Simulation summary

At the scalar-relativistic LDA level, a single gas-phase pair of neutral H and Sn atoms (collision: head-on, energy: CM frame, electronic state: lowest found) (remark: not checked against measurements) shows a minimum internuclear distance at a collision energy of 1 eV of 1.212 angstrom, a minimum internuclear distance at a collision energy of 3 eV of 1.134 angstrom, a minimum internuclear distance at a collision energy of 10 eV of 0.972 angstrom, a minimum internuclear distance at a collision energy of 30 eV of 0.762 angstrom, a minimum internuclear distance at a collision energy of 100 eV of 0.526 angstrom and a minimum internuclear distance at a collision energy of 300 eV of 0.3545 angstrom. At the scalar-relativistic MP2 level, a single gas-phase pair of neutral Cl and Ba atoms (collision: head-on, energy: CM frame, electronic state: lowest found) (remark: not checked against measurements) shows a minimum internuclear distance at a collision energy of 1000 eV of 0.593 angstrom and a minimum internuclear distance at a collision energy of 3000 eV of 0.4019 angstrom. According to scalar-relativistic PBE0, an isolated pair of neutral Y and Nb atoms (lowest electronic state found, head-on collision, by centre-of-mass energy) (remark: not checked against measurements) has a minimum internuclear distance at a collision energy of 1 eV of 1.849 angstrom, a minimum internuclear distance at a collision energy of 3 eV of 1.758 angstrom, a minimum internuclear distance at a collision energy of 10 eV of 1.602 angstrom, a minimum internuclear distance at a collision energy of 30 eV of 1.405 angstrom, a minimum internuclear distance at a collision energy of 100 eV of 1.148 angstrom and a minimum internuclear distance at a collision energy of 300 eV of 0.907 angstrom. According to scalar-relativistic CCSD(T), a single gas-phase pair of neutral Li and Cd atoms (collision: head-on, energy: CM frame, electronic state: lowest found) (remark: not checked against measurements) has a minimum internuclear distance at a collision energy of 1000 eV of 0.3279 angstrom and a minimum internuclear distance at a collision energy of 3000 eV of 0.1952 angstrom. At the scalar-relativistic Hartree-Fock level, a single gas-phase pair of neutral Y and Hf atoms (collision: head-on, energy: CM frame, electronic state: lowest found) (remark: not checked against measurements; lacks spin-orbit coupling, which matters here) shows a minimum internuclear distance at a collision energy of 1 eV of 2.309 angstrom, a minimum internuclear distance at a collision energy of 3 eV of 2.082 angstrom, a minimum internuclear distance at a collision energy of 10 eV of 1.770 angstrom, a minimum internuclear distance at a collision energy of 30 eV of 1.491 angstrom and a minimum internuclear distance at a collision energy of 100 eV of 1.191 angstrom. At the scalar-relativistic PBE0 level, a single gas-phase pair of neutral V and Hg atoms (collision: head-on, energy: CM frame, electronic state: lowest found) (remark: not checked against measurements) shows a minimum internuclear distance at a collision energy of 1000 eV of 0.648 angstrom and a minimum internuclear distance at a collision energy of 3000 eV of 0.4637 angstrom. At the scalar-relativistic CCSD(T) level, a single gas-phase pair of neutral Ga and Y atoms (collision: head-on, energy: CM frame, electronic state: lowest found) (remark: not checked against measurements) shows a minimum internuclear distance at a collision energy of 1000 eV of 0.611 angstrom and a minimum internuclear distance at a collision energy of 3000 eV of 0.4287 angstrom. According to scalar-relativistic CCSD(T), an isolated pair of neutral Sc and Te atoms (lowest electronic state found, head-on collision, by centre-of-mass energy) (remark: not checked against measurements) has a minimum internuclear distance at a collision energy of 1000 eV of 0.609 angstrom and a minimum internuclear distance at a collision energy of 3000 eV of 0.4203 angstrom. At the scalar-relativistic PBE0 level, a single gas-phase pair of neutral Ca and Te atoms (collision: head-on, energy: CM frame, electronic state: lowest found) (remark: not checked against measurements) shows a minimum internuclear distance at a collision energy of 1 eV of 2.051 angstrom, a minimum internuclear distance at a collision energy of 3 eV of 1.955 angstrom, a minimum internuclear distance at a collision energy of 10 eV of 1.750 angstrom, a minimum internuclear distance at a collision energy of 30 eV of 1.473 angstrom, a minimum internuclear distance at a collision energy of 100 eV of 1.154 angstrom and a minimum internuclear distance at a collision energy of 300 eV of 0.863 angstrom. At the scalar-relativistic MP2 level, a single gas-phase pair of neutral Al and As atoms (collision: head-on, energy: CM frame, electronic state: lowest found) (remark: not checked against measurements) shows a minimum internuclear distance at a collision energy of 1000 eV of 0.4743 angstrom and a minimum internuclear distance at a collision energy of 3000 eV of 0.3141 angstrom. According to scalar-relativistic Hartree-Fock, an isolated pair of neutral Cs and Ir atoms (lowest electronic state found, head-on collision, by centre-of-mass energy) (remark: not checked against measurements) has a minimum internuclear distance at a collision energy of 300 eV of 1.032 angstrom, a minimum internuclear distance at a collision energy of 1000 eV of 0.772 angstrom and a minimum internuclear distance at a collision energy of 3000 eV of 0.568 angstrom. According to scalar-relativistic PBE0, a single gas-phase pair of neutral C and S atoms (collision: head-on, energy: CM frame, electronic state: lowest found) (remark: not checked against measurements) has a minimum internuclear distance at a collision energy of 1000 eV of 0.3021 angstrom. According to scalar-relativistic ωB97M-V, a single gas-phase pair of neutral V and Rh atoms (collision: head-on, energy: CM frame, electronic state: lowest found) (remark: not checked against measurements) has a minimum internuclear distance at a collision energy of 1 eV of 1.567 angstrom, a minimum internuclear distance at a collision energy of 3 eV of 1.510 angstrom, a minimum internuclear distance at a collision energy of 10 eV of 1.389 angstrom, a minimum internuclear distance at a collision energy of 30 eV of 1.226 angstrom, a minimum internuclear distance at a collision energy of 100 eV of 1.006 angstrom and a minimum internuclear distance at a collision energy of 300 eV of 0.800 angstrom. At the scalar-relativistic r2SCAN level, an isolated pair of neutral As and W atoms (lowest electronic state found, head-on collision, by centre-of-mass energy) (remark: not checked against measurements) shows a minimum internuclear distance at a collision energy of 300 eV of 0.899 angstrom, a minimum internuclear distance at a collision energy of 1000 eV of 0.668 angstrom and a minimum internuclear distance at a collision energy of 3000 eV of 0.4942 angstrom. At the scalar-relativistic r2SCAN level, a single gas-phase pair of neutral Si and Cl atoms (collision: head-on, energy: CM frame, electronic state: lowest found) (remark: not checked against measurements) shows a minimum internuclear distance at a collision energy of 1000 eV of 0.422 angstrom and a minimum internuclear distance at a collision energy of 3000 eV of 0.2563 angstrom. According to scalar-relativistic MP2, a single gas-phase pair of neutral Sc and Se atoms (collision: head-on, energy: CM frame, electronic state: lowest found) (remark: not checked against measurements) has a minimum internuclear distance at a collision energy of 1 eV of 1.740 angstrom, a minimum internuclear distance at a collision energy of 3 eV of 1.680 angstrom, a minimum internuclear distance at a collision energy of 10 eV of 1.538 angstrom, a minimum internuclear distance at a collision energy of 30 eV of 1.318 angstrom, a minimum internuclear distance at a collision energy of 100 eV of 1.034 angstrom and a minimum internuclear distance at a collision energy of 300 eV of 0.781 angstrom.